Computed values

the (001) orthorhombic Ir1 Mn1 Sn1 surface in Cmcm was studied in DFT (r2SCAN), where its surface energy equals 1.3 J/m².